hexagonal Ru₆Ge₂Si (No. 174), (0001)-plane biaxial strain: -0.5%
functional: PW91
density of electronic states g(E) within roughly 0.2 eV on either side of the Fermi level: 0.832 states/eV per atom
strain energy Es: 0.891 meV atom⁻¹
average in-plane stress (σxx + σyy)/2 (tensile > 0): -1.979 GPa

cubic AgSe₃ (No. 229)
functional: PBEsol
remark: doubtful
density of electronic states g(E) within roughly 0.2 eV on either side of the Fermi level: 0.438 states/eV per atom
average vF: 7.948 10⁵ m/s

hexagonal Co₄ScSi (No. 187)
functional: r2SCAN
density of electronic states g(E) within roughly 0.2 eV on either side of the Fermi level: 0.661 states/eV per atom
spin polarization near the Fermi level: -33.29 %
maximum site-projected spin moment: 1.813 μB

cubic CoMo₂ (No. 225)
functional: AM05
density of electronic states g(E) within roughly 0.2 eV on either side of the Fermi level: 1.292 states/eV per atom

ZnB4Pb (Pmmm)
functional: TPSS
density of electronic states g(E) within roughly 0.2 eV on either side of the Fermi level: 0.244 states/eV per atom

monoclinic Ni₂CoFe (No. 12)
functional: LAK
density of electronic states g(E) within roughly 0.2 eV on either side of the Fermi level: 0.715 states/eV per atom
average vF: 4.036 10⁵ m/s
spin polarization near the Fermi level: -66.12 %
maximum site-projected spin moment: 2.912 μB

monoclinic Al₂CuNi (No. 10), +1% equibiaxial strain in (001), other strain components zero
functional: PBE
density of electronic states g(E) within roughly 0.2 eV on either side of the Fermi level: 0.368 states/eV per atom
average vF: 6.621 10⁵ m/s

BaCo2ZrO6 (P4/mmm)
functional: PBEsol
remark: doubtful
density of electronic states g(E) within roughly 0.2 eV on either side of the Fermi level: 0.509 states/eV per atom

rhombohedral ordered Hf₀.₄Ti₀.₆N (No. 166), +2% strain applied along the [0001] axis
functional: WC
density of electronic states g(E) within roughly 0.2 eV on either side of the Fermi level: 0.392 states/eV per atom

orthorhombic Ta₂TiSi₆ (No. 21), +1.6% strain applied along the [100] axis
functional: PBEsol
density of electronic states g(E) within roughly 0.2 eV on either side of the Fermi level: 0.235 states/eV per atom
strain energy Es: 3.947 meV atom⁻¹
applied uniaxial stress (σ > 0 for tension): 5.661 GPa

hexagonal CrMoC₂ (No. 194), (0001)-plane biaxial strain: -3%
functional: WC
remark: doubtful: the average over energy may be far from the value at the Fermi level itself, and can even change the other way
density of electronic states g(E) within roughly 0.2 eV on either side of the Fermi level: 0.304 states/eV per atom

tetragonal RuZrSr₂O₆ (No. 87)
functional: vdW-DF
density of electronic states g(E) within roughly 0.2 eV on either side of the Fermi level: 0.296 states/eV per atom
spin polarization near the Fermi level: -98.80 %
maximum site-projected spin moment: 1.352 μB

cubic NbPbO₃ (No. 221)
functional: WC
density of electronic states g(E) within roughly 0.2 eV on either side of the Fermi level: 0.398 states/eV per atom

bcc Ta
functional: PBEsol+SOC
density of electronic states g(E) within roughly 0.2 eV on either side of the Fermi level: 1.411 states/eV per atom
average vF: 5.729 10⁵ m/s

trigonal VWS₃Se (No. 156), +3% uniaxial deformation along [112̄0], cell otherwise fixed
functional: LDA
density of electronic states g(E) within roughly 0.2 eV on either side of the Fermi level: 0.346 states/eV per atom
spin polarization near the Fermi level: -28.20 %
maximum site-projected spin moment: 0.722 μB

LaB6 (Pm-3m), -1% biaxial strain in the (111) plane
functional: r2SCAN
density of electronic states g(E) within roughly 0.2 eV on either side of the Fermi level: 0.126 states/eV per atom
strain energy Es: 2.386 meV atom⁻¹
average in-plane stress (σxx + σyy)/2 (tensile > 0): -3.564 GPa

monoclinic MoZrS₅ (No. 6)
functional: LDA
remark: doubtful: the cell's symmetry or starting geometry may have kept it from a lower structure
density of electronic states g(E) within roughly 0.2 eV on either side of the Fermi level: 0.446 states/eV per atom

orthorhombic NbRuO₄ (No. 65)
functional: PBE
density of electronic states g(E) within roughly 0.2 eV on either side of the Fermi level: 0.570 states/eV per atom
spin polarization near the Fermi level: -44.71 %
maximum site-projected spin moment: 0.802 μB

orthorhombic TiTaN₂ (No. 44), +3% equibiaxial strain in (010), other strain components zero
functional: PBE
density of electronic states g(E) within roughly 0.2 eV on either side of the Fermi level: 0.739 states/eV per atom
average vF: 2.258 10⁵ m/s
strain energy Es: 38.02 meV atom⁻¹
average in-plane stress (σxx + σyy)/2 (tensile > 0): 18.94 GPa

cubic Ni (No. 229)
functional: WC
density of electronic states g(E) within roughly 0.2 eV on either side of the Fermi level: 1.805 states/eV per atom
average vF: 2.962 10⁵ m/s

monoclinic ordered Sn₀.₃₇₅Ge₀.₆₂₅ (No. 8), shear strain of +2.25% between the [010] and [100] directions
functional: PBE
density of electronic states g(E) within roughly 0.2 eV on either side of the Fermi level: 0.176 states/eV per atom
strain energy Es: 0.984 meV atom⁻¹
shear component of the stress tensor: 0.497 GPa

CsCl-type RuSi (Pm-3m)
functional: PBEsol
density of electronic states g(E) within roughly 0.2 eV on either side of the Fermi level: 0.116 states/eV per atom
Voigt–Reuss–Hill shear modulus: 120.6 GPa
E_Hill: 316.2 GPa
single-crystal elastic constant C11: 540.2 GPa
single-crystal elastic constant C12: 148.3 GPa
single-crystal elastic constant C44: 86.20 GPa

A15 PtNb₃ (No. 223)
functional: PBE
density of electronic states g(E) within roughly 0.2 eV on either side of the Fermi level: 1.248 states/eV per atom

tetragonal CuAl₂ (No. 123), under an applied pressure of 9 GPa
functional: PBE
density of electronic states g(E) within roughly 0.2 eV on either side of the Fermi level: 0.264 states/eV per atom

ε-NbN (P63/mmc), started as P63/mmc (form 1)
functional: LDA
density of electronic states g(E) within roughly 0.2 eV on either side of the Fermi level: 0.589 states/eV per atom

Ag4PdNiSn2 (Pm), +3% biaxial strain in the (001) plane, other dimensions held
functional: PBEsol
density of electronic states g(E) within roughly 0.2 eV on either side of the Fermi level: 0.470 states/eV per atom
strain energy Es: 22.48 meV atom⁻¹
average in-plane stress (σxx + σyy)/2 (tensile > 0): 6.689 GPa

cubic AgLaO₃ (No. 221)
functional: revPBE
remark: doubtful
density of electronic states g(E) within roughly 0.2 eV on either side of the Fermi level: 0.189 states/eV per atom

cubic AuLa (No. 221)
functional: PBEsol
density of electronic states g(E) within roughly 0.2 eV on either side of the Fermi level: 0.917 states/eV per atom
average vF: 5.770 10⁵ m/s
Voigt–Reuss–Hill shear modulus: 17.85 GPa
E_Hill: 49.65 GPa
single-crystal elastic constant C11: 94.85 GPa
single-crystal elastic constant C12: 66.06 GPa

orthorhombic Os₂ReYSi₂ (No. 65)
functional: PBE
remark: doubtful
density of electronic states g(E) within roughly 0.2 eV on either side of the Fermi level: 0.722 states/eV per atom

orthorhombic NbTaTiN₃ (No. 44)
functional: WC
density of electronic states g(E) within roughly 0.2 eV on either side of the Fermi level: 0.404 states/eV per atom

orthorhombic Sn₄NbSc (No. 22)
functional: PBE
density of electronic states g(E) within roughly 0.2 eV on either side of the Fermi level: 0.406 states/eV per atom

hexagonal CuIr (No. 187)
functional: SCAN
density of electronic states g(E) within roughly 0.2 eV on either side of the Fermi level: 1.029 states/eV per atom
average vF: 3.316 10⁵ m/s